gadolinium(III) arsenate (No. 125)
functional: DFT (r2SCAN)
highest magnetic moment on any atom: 6.90 μB
magnetisation μ_0M: 0.00 T
energy by which FM order is favored over the best competing order: -1 meV per magnetic atom

LaTa3O9 (No. 11)
functional: DFT (r2SCAN)
bulk modulus K: 139 GPa

Ba3CaSn2RuO10(001) surface (No. 2)
functional: DFT (r2SCAN)
work function φ: 2.7 eV

Zn2PCl (I-42d)
functional: derived from HSE06, and from the study of doping limits (r2SCAN, against HSE06's band edges)
width of the Fermi-level window between the doping limits: 1.09 eV

Cu2S (P43212)
functional: DFT (r2SCAN)
net magnetic moment μ: 0.0 Bohr magnetons per atom

NbMo2ZnN(001) surface (No. 129)
functional: DFT-PBEsol
specific surface energy: 1.0 J m⁻²

Hf9Ta7N24 (No. 3)
functional: DFT (r2SCAN)
bulk modulus K: 249 GPa

RbCdAs (P4/nmm)
functional: r2SCAN+rVV10
atomic volume: 29 Å3/atom